DFT results

Calculations on the reaction Ti(C6H6)2* → Ti(cyclo[CCHCHCHCHCH])(C6H6)* + H* on Si-terminated C49-TiSi2(021) (axes a < c < b) with harmonic transition-state theory on RPBE//rev-vdW-DF2 yield a log₁₀(k_−1/s⁻¹), reverse step, per site with θ = 1 for each reacting adsorbate, T = 300 °C of -3.5 and a log10 of the reactive uptake coefficient per gas-surface collision at T = 300 °C of -15.8.
Calculations on La,Al-codoped polar orthorhombic (Pca2_1) ZrO2 with La on 3.12% and Al on 3.12% of the cation sites and compensating vacancies on 1.56% of the O sites (stress-free, one quasi-random Zr30LaAlO63 cell, lowest unconstrained path found for polarization reversal in 32 formula units) with LDA (remark: not checked against measurements) yield a polarization reversal barrier of 23.3 meV per formula unit.
Calculations on an ordered monolayer of the alkene C20H40 (Si-H* + R-CH=CH2 → Si-CH2CH2R*, R = octadecyl) on (111)-oriented silicon passivated with one hydrogen atom on each topmost atom (3.13 molecules per nm², 2 per cell) with rev-vdW-DF2 (remark: this kind of calculation missed its lab check) yield a monolayer thickness (top atom of the uncoated surface to top atom of the molecules, excluding H) of 15.3 angstrom.
Calculations on MoCl5 adsorbed on an amorphous Si3N4 surface carrying 4.3 NH2 and 4.3 NH groups per nm² (coverage 0.86 per nm², intact) with r2SCAN+rVV10 (remark: not checked against measurements; one small patch, and a learned potential made the glass; the surface is metastable, as it has a lower form) yield an adsorption energy (negative if bound) of -1.61 eV.
Calculations on the gas-phase reaction SiMe3(OEt) + HF → SiMe3F + EtOH with transition-state theory on ωB97M-V//PBE0-D3(BJ) (remark: not checked against measurements; the barrier from the reactants' complex may be much higher) yield a log10 of the reaction frequency per molecule (s⁻¹) in 100 Pa of co-reactant at 200 °C of -5.2, a log10 of the reaction frequency per molecule (s⁻¹) in 100 Pa of co-reactant at 300 °C of -3.9 and a log10 of the reaction frequency per molecule (s⁻¹) in 100 Pa of co-reactant at 400 °C of -3.0.
With RPBE//rev-vdW-DF2, we obtain for the dissociation of adsorbed BCl3 into adsorbed BCl2 and Cl on B-precovered Mo(321) (23.4 B atoms per nm²) (1.11 nm² cell) (remark: the layer has a lower arrangement that the search missed; the saddle has no imaginary mode on a rigid slab; the surface itself rearranges; counts from the reactant's rearranged layer) a TS energy vs. gas-phase reactant of 0.26 eV.
With B2GP-PLYP-D3(BJ)//ωB97X-D3(BJ), we obtain for the gas-phase dissociative electron attachment e⁻ + SnMeF2 → SnMeF⁻ + F (remark: not checked against measurements) a minimum energy thermochemically required for the reaction at 0 K of 2.63 eV.
With HSE06, we obtain for a Si dangling bond (backed by one Ge, one O and one Si) near the interface of HfO2/SiO2 on Si0.75Ge0.25(001) strained to Si (0.6 Å into the Si0.75Ge0.25 from interface 1, the upper (001) face of Si0.75Ge0.25 against SiO2, total charge 0, reaction: Si-H + H′2 → Si-H′ + HH′) (remark: one path at one site in one model; an end point may not be fully relaxed; this method missed its lab check) an IS energy vs. isolated neutral passivated site + H2(g) of 0.56 eV and an energy of the reaction end point, taking the isolated charge-neutral passivated site plus H2(g) as zero of 0.31 eV.
With PBE0-D3(BJ), we obtain for gaseous BiH2(SMe) a permanent electric dipole moment of 1.37 D, an energy of the highest occupied molecular orbital of -6.60 eV, a calculated HOMO–LUMO gap of 5.38 eV, a zero-point vibrational energy of 135.1 kJ/mol, a standard molar entropy at 298 K of 334 J/(mol K) and a calculated harmonic wavenumber of the strongest IR absorption band of 1797 cm-1.
Calculations on the gas-phase reaction PH2(SH) → PH2 + SH with PBE0-D3(BJ) (remark: not checked against measurements) yield a bond strength as the dissociation enthalpy at T = 298 K of 278.5 kJ/mol and an entropy change of the reaction at 298 K and 1 bar of 141 J/(mol K).
Calculations on the (001) surface of ZrAl3 (I4/mmm) (outer planes as cut: Al2/Zr/Al/Al2 at depths of 0.0/2.1/2.2/4.3 Å, axes: 4.0 × 4.0 × 17.3 Å) with RPBE//rev-vdW-DF2 (remark: not checked against measurements) yield a workfunction of 4.18 eV. Experiment gives ZrAl3 (phase not stated) a work function of 3.31 eV (1400 K, approximate).
Calculations on the reaction Cu* + 2 HCl(g) + 2 pyridine(g) → CuCl2(py)2(g) + H2(g) (py = pyridine) at the added Cu atom (originally bonded to 3 Cu) on adatom on Cu(111) (1.37 nm² cell) with rev-vdW-DF2//r2SCAN+rVV10 (remark: not checked against measurements) yield a ΔE_rxn per atom removed (overall reaction) of -1.44 eV.
Calculations on an O atom (bonded to 3 In and 1 Zn; 3.29 Å from the defect) at interstitial H (charge +1; as a hydroxyl; nearest metals Zn at 2.4 Å, In at 2.7 Å, In at 2.7 Å, In at 2.7 Å and Ga at 3.4 Å) in amorphous indium gallium zinc oxide with an atomic ratio of In:Ga:Zn = 3:1:2 with LAK on r2SCAN geometries (remark: such values missed their lab check; a learned potential made the glass) yield a ¹⁷O quadrupole coupling constant (C_Q) of 3.37 MHz.
Calculations on a Zn atom (bonded to 4 O at 1.93 to 2.01 Å) in amorphous InGaZnO4 with a low mass density of 4.75 g cm⁻³ (defect-free, quenched sample 4) with r2SCAN with semicore states (remark: such values missed their lab check; a learned potential made the glass) yield a ⁶⁷Zn C_Q of 12.8 MHz.
Calculations on an O–B defect pair (O_i–B_C) in 4H-CSi (4H polytype, charge 0, spin 1/2, on the hexagonal site of C, about Cs symmetry, nucleus: Si with 1 O at 1.63 Å and 3 C at 1.85 Å, 2.68 Å from the atom with the most spin) with HSE06 (remark: this charge is never the stable one) yield a Voronoi spin population of the atom of 0.018 electrons, a Ns↑ − Ns↓ in the atom's PAW sphere of 0.006 electrons, a p-projected spin magnetization within the atom's PAW sphere of 0.013 electrons and a d contribution to the site's PAW-sphere spin magnetisation of 0.004 electrons.
Calculations on an O atom (bonded to 1 Ga and 2 Zn; 2.44 Å from the defect) at interstitial H (charge +1; as a hydroxyl; nearest metals Zn at 2.4 Å, Zn at 2.4 Å, Zn at 2.5 Å, Ga at 2.6 Å and Ga at 2.7 Å) in amorphous gallium zinc oxide with an atomic Ga:Zn ratio of 1:1 with r²SCAN (remark: not checked against measurements; a learned potential made the glass; includes a lasting rearrangement of the glass; without the cell's charged background, about 0.2 eV higher per unit of positive charge; with the core hole its sign may differ) yield an O 1s binding energy shift in the initial-state approximation, relative to the O mean in the pristine film of -0.39 eV and a change in the atom's initial-state O 1s binding energy on introducing the defect of 0.21 eV.
With ωB97X-D3(BJ), we obtain for the transition state of the gas-phase oxidative addition Rh(acac) + CH3OH → RhH(CH3O)(acac) (singlet path; acac: acetylacetonate) an abs(ν_imag) of 1250 cm-1, a length of the additional Rh-C bond between the two reactants of 2.32 angstrom, a Mayer bond index of the additional Rh–C bond joining the two reactants of 0.23, a length of the additional Rh-H bond between the two reactants of 1.86 angstrom, a Mayer bond index of the additional Rh–H bond joining the two reactants of 0.22 and a Σq_Hirshfeld (atoms of reactant 1) of 0.04 e.
With B2GP-PLYP-D3(BJ)//ωB97X-D3(BJ), we obtain for the gas-phase dissociative ionization e⁻ + SiMe2(NMe2) → SiMe2⁺ + NMe2 + 2 e⁻ (remark: not checked against measurements) a minimum energy thermochemically required for the reaction at 0 K of 10.60 eV.
Calculations on a Cl atom (bonded to Si, and to Ru of the surface) of intact adsorbed SiH3Cl on Ru(0001)-p(2×2)-O (θ = 1/4, hcp sites) (coverage 0.99 per nm²) with RPBE ΔSCF on r2SCAN+rVV10 geometries (remark: its lab check passed, but had no case like this; at best metastable, as a reacted form is lower) yield an EB(Cl 2p3/2) (EF = 0, calibrated to one experimental line) of 199.98 eV.
Calculations on the elementary step NbI5* + SiH3* → NbI4* + SiH3I* on Si-terminated NbSi2(10-12) with harmonic transition-state theory on RPBE//rev-vdW-DF2 (remark: the surface itself rearranges; only an estimate, as no saddle converged) yield a log₁₀(k_−1/s⁻¹), reverse step, per site with θ = 1 for each reacting adsorbate, T = 300 °C of 1.1.
Calculations on (cyclopentadienyl)tris(dimethylamido)hafnium adsorbed on a full inhibitor layer of 1,3-dimethylimidazol-2-ylidene (bound by IMe → C5H7N2* + ½ H2; 3.4 per nm²), less one molecule per cell, on pristine W(110) (1.48 nm² cell) with transition-state theory on optB88-vdW//r2SCAN+rVV10 (remark: not checked against measurements; its electronic state is in doubt; with estimated vibrations) yield an Arrhenius parameter Ea of molecular desorption at 250 °C of 1.05 eV, a log10 of the rate constant for non-dissociative desorption in s⁻¹ at 150 °C of 6.5, a log10 of the rate constant for non-dissociative desorption in s⁻¹ at 250 °C of 9.0 and a log10 of the rate constant for non-dissociative desorption in s⁻¹ at 350 °C of 10.6.
With rev-vdW-DF2, we obtain for (2,4-dimethylpentadienyl)(ethylcyclopentadienyl)ruthenium adsorbed on TiN(111), with a full layer of NH in the places of the next N (coverage 1.08 per nm², intact) (remark: not checked against measurements; an idealized termination) an adsorption energy (negative if bound) of -0.78 eV.
Calculations on the reaction Si-N + HBr → Si-Br + H-N of one molecule with one Si-N bond in amorphous Si36N22C28H54 (SiCN:H, [H] = 39 at.%) (at one 1.77 Å bond picked as typical, with the attacked Si bonded to 3 N and 1 C, and the leaving N to 3 Si at angles of 118° and 122° to the bond) with PBE0-D3(BJ) on r2SCAN+rVV10 geometries (remark: barely checked against measurements; the glass is a bond-switching model; probably about 0.2 eV too low, to judge by coupled cluster on molecules; the highest of 2 saddles) yield a reaction barrier measured from the free molecule and the empty glass of 0.06 eV.
With RPBE, we obtain for a vacancy–Nb defect pair (V_Ni–Nb_Ni) in MnP-type NiSi (Pnma, #62) (in the lowest form on its migration path) (remark: a rival form or path lies close; not checked against measurements) a relaxation volume ΔV_rel of 6.1 Å3.
With PW6B95-D3(BJ)//ωB97X-D3(BJ), we obtain for the IrCl3···SiH4 precursor complex on the gas-phase silylation pathway to Ir(SiH3)Cl2 + HCl (triplet) (remark: not checked against measurements; a run didn't converge; strong spin-orbit coupling is left out) a 298 K enthalpy referenced to the isolated reactants of -104.8 kJ/mol.
With DD-PBE0 + transition-state theory with r2SCAN prefactors, we obtain for hydrogen interstitial defect in a-In-Ga-O, In/Ga = 1/1 (180-atom sample no. 1) (remark: a learned potential made the glass; the activation energy is too high, to judge by measurements) an activation energy for defect diffusion (charge +1, 100–400 °C) of 1.41 eV and a log10 of the pre-exponential factor of the diffusion coefficient in cm²/s, q = +1, from 100 to 400 °C of -1.5.
With r2SCAN-D4//PBE0-D3(BJ), we obtain for the gas-phase reaction P(iPr)Cl2 → PCl2 + iPr a bond strength as the dissociation enthalpy at T = 298 K of 245.0 kJ/mol.
Calculations on PbNbS2 (P63/mmc) (r2SCAN structure) with PBEsol + Boltzmann transport with a constant relaxation time (remark: the same calculation in r2SCAN missed its lab check on Hall coefficients for a constant mean free path; so anisotropic that a polycrystal's value can lie far from the mean) yield a weak-field ordinary Hall coefficient at 295 K with the magnetic field along the a axis of 2.92 ×10⁻¹⁰ m³/C, an ordinary weak-field Hall coefficient at 295 K with the field along the c axis (negative for electron-like carriers) of 1.22 ×10⁻¹⁰ m³/C and an orientationally averaged weak-field ordinary Hall coefficient at 295 K of 2.35 ×10⁻¹⁰ m³/C.
With r²SCAN, we obtain for C interstitial near SiO2 on polar-face 4H-SiC (2.4 Å into the 4H-SiC from interface 2, the C face, (000-1), of 4H-SiC against SiO2, bonded to 2 C at charge +2, bonded to 2 C + 2 Si at charge -2) (remark: one site in one model; one charge is only metastable; the same calculation in HSE06 missed its lab check) a position of the -1/-2 charge transition level relative to the valence-band maximum of 4H-SiC of 2.86 eV.
Calculations on the Cl⁻ + SiCl2(SH) dissociation channel of isolated SiCl3(SH)⁻ with ωB97M-V//ωB97X-D3(BJ) (remark: not checked against measurements) yield a dissociation energy (T = 0 K) of 1.73 eV.
Calculations on an isolated slab with 6 metal-atom layers built from bulk P21/c HfO2 in the (010) orientation (with 2 H2O taken up on each face per 26 Å² cell) with one-shot HSE06 on r2SCAN+rVV10 orbitals and geometries (remark: not checked against measurements; sensitive to the arrangement of H) yield an ionization potential change ΔI compared with the bare slab (bulk valence band top to vacuum level, both faces averaged) of -2.31 eV.
Calculations on the reaction O-H* + SiH2(NHtBu)2 → O-SiH(NHtBu)2* + H2 (first ligand exchange) on α-cristobalite SiO2(101) surface with 4.9 single silanol groups/nm² (1.63 nm² cell) with r2SCAN+rVV10 yield a H-H distance at the transition state (a bond that the reaction forms) of 0.96 Å, a TS bond length of the new Si-O bond of 2.04 angstrom, a TS bond length of the scissile O-H bond of 1.29 angstrom, a TS bond length of the scissile Si-H bond of 1.70 angstrom and a lower bound on the imaginary barrier frequency ω‡ of 1021 cm-1.